{"formula": "WSnO5", "sg": "Amm2", "xc": "PET-OMat-S (machine-learned potential)", "volume [Å³ per atom]": 14.6}
{"formula": "AlGa2As2Sb", "sg": "P3m1", "case": "uniaxially strained by +1% along [11-20]", "xc": "PET-OMat-S (machine-learned potential)", "E(ε) − E(0) [meV/atom]": 0.620, "applied uniaxial stress (σ > 0 for tension) [GPa]": 0.805}
{"formula": "Ga2In4Sb3As3", "sg": "P-4m2", "case": "uniaxially strained by +2% along [110]", "xc": "PBE", "volume [Å³ per atom]": 31.1}
{"formula": "Zr5Si3", "sg": "P63/mcm", "case": "on the lattice of Ta5Si3", "xc": "PBE", "average nearest-neighbour interatomic distance [angstrom]": 2.606, "avg. 1NN shell distance (Zr site) [angstrom]": 2.942}
{"formula": "PdCoGe", "sg": "P-62m", "xc": "SevenNet-l3i5 (machine-learned potential)", "bulk modulus K [GPa]": 165}
{"formula": "GaScYN3", "sg": "P3m1", "xc": "r²SCAN", "remark": "doubtful: it includes the strain energy of another functional's geometry", "ΔEf [eV atom⁻¹]": -1.36}
{"formula": "AuMgN", "sg": "F-43m", "xc": "PBE", "density [g/cm³]": 8.968, "average nearest-neighbour interatomic distance [angstrom]": 2.419, "lattice constant a [angstrom]": 5.586, "mean bond length between the Au site and its 4 nearest neighbours [angstrom]": 2.419}
{"formula": "Ni4PtSi10", "sg": "Immm", "xc": "PET-OMat-S (machine-learned potential)", "ΔEf [eV atom⁻¹]": -0.36}
{"formula": "SiGe", "sg": "C2/m", "case": "-0.75% biaxial strain in the (100) plane", "xc": "PBE", "lattice constant a [angstrom]": 13.18, "length of lattice vector b [angstrom]": 3.940, "unit-cell edge length c [angstrom]": 11.14, "density [g/cm³]": 3.829, "average nearest-neighbour interatomic distance [angstrom]": 2.395, "minimum first-shell coordination distance d_min of Si [angstrom]": 2.364}
{"formula": "Ni2NBr", "sg": "P3m1", "xc": "LDA", "lowest zone-centre optic mode frequency (negative when imaginary) [cm⁻¹]": 45.34}
{"formula": "Cd4SSeTe2", "sg": "Pm", "xc": "Stillinger-Weber (force field)", "lowest zone-centre optic mode frequency (negative when imaginary) [cm⁻¹]": 57.94}
{"formula": "Sc2ZnSiO6", "sg": "I4/m", "xc": "LDA", "ΔEf [eV atom⁻¹]": -2.97}
{"formula": "P-AuBr", "case": "-4.5% [100] uniaxial strain, lateral dimensions fixed", "xc": "PBE+D3(BJ)", "E(ε) − E(0) [meV/atom]": 5.439, "applied uniaxial stress (σ > 0 for tension) [GPa]": -1.518}
{"formula": "ordered Sn0.5Ge0.5Se", "sg": "Pmc21", "case": "under biaxial strain of +1.5% in the (001) plane", "xc": "rev-vdW-DF2", "calculated energy gap [eV]": 0.70}
{"formula": "NbGaC2", "sg": "P63mc", "xc": "PET-OMat-S+D3(BJ) (machine-learned potential)", "bulk modulus K [GPa]": 155}
{"formula": "Ti2PbBaO6", "sg": "Pmm2", "case": "under biaxial strain of -0.8% in the (010) plane", "xc": "PBEsol", "remark": "doubtful", "effective mass of electrons [m₀]": 0.67}
{"formula": "CrW2Ta2Ti", "sg": "C2/m", "case": "uniaxially strained by +2.4% along [100]", "xc": "PBEsol", "volume [Å³ per atom]": 16.1}
{"formula": "GeSiCSn", "sg": "Pmm2", "case": "P = 4 GPa", "xc": "LDA", "DOS within ~0.2 eV of EF [states/eV per atom]": 0.257, "⟨vF⟩ [10⁵ m/s]": 8.543}
{"formula": "TiO2", "sg": "Fm-3m", "case": "with the lattice vectors of HfO2", "xc": "r²SCAN", "average nearest-neighbour interatomic distance [angstrom]": 2.190, "mean bond length between the Ti site and its 8 nearest neighbours [angstrom]": 2.190}
{"formula": "Gd2SeP", "sg": "R-3m", "xc": "PBEsol", "⟨vF⟩ [10⁵ m/s]": 4.203, "max. atomic spin moment ms [μ_B]": 6.766}
{"formula": "ordered Hf0.5Zr0.5MoN2", "sg": "Pmm2", "xc": "PBEsol", "volume [Å³ per atom]": 10.6}
{"formula": "TiMoCo4", "sg": "F-43m", "xc": "r²SCAN", "DOS within ~0.2 eV of EF [states/eV per atom]": 1.661}
{"formula": "ordered Si0.5Sn0.5", "sg": "F-43m", "xc": "r²SCAN", "volume [Å³ per atom]": 27.2}
{"formula": "NbLiO2", "sg": "P63/mmc", "case": "under biaxial strain of +3% in the (0001) plane", "xc": "LDA", "remark": "doubtful", "effective mass of electrons [m₀]": 0.69}
{"formula": "monoclinic Nb6C5", "sg": "C2/m", "case": "under biaxial strain of +2.4% in the (001) plane", "xc": "r²SCAN", "DOS within ~0.4 eV of EF [states/eV per atom]": 0.342}
{"formula": "cubic NbBaO3", "case": "under biaxial strain of -3% in the (001) plane", "xc": "AM05", "DOS within ~0.2 eV of EF [states/eV per atom]": 0.230}
{"formula": "W3NbSe8", "case": "two-dimensional (2D) nanosheet", "xc": "PBEsol", "remark": "doubtful: the average over energy may be far from the value at the Fermi level itself, and can even change the other way", "DOS within ~0.2 eV of EF [states/eV per atom]": 0.438}
{"formula": "B4 MgO", "xc": "LDA", "calculated energy gap [eV]": 3.30, "experimental value": "MgO (rock salt, Fm-3m): band gap 7.7 eV"}
{"formula": "Al3ScO6", "sg": "Pm", "case": "with the lattice vectors of GaAl3O6", "xc": "mBJ", "effective mass of electrons [m₀]": 2.38}
{"formula": "NaMnH3", "sg": "Pm-3m", "case": "+1.5% biaxial strain in the (111) plane, other dimensions held", "xc": "HSE06", "remark": "not the ground state", "calculated energy gap [eV]": 2.61}
{"formula": "AgMg4As3", "sg": "P-6m2", "xc": "PBEsol", "volume [Å³ per atom]": 21.9}
{"formula": "α-Si3N4", "xc": "PBEsol", "effective mass of electrons [m₀]": 0.69, "experimental value": "Si3N4 (amorphous): electron mass 0.5 m_e (film, approximate value)"}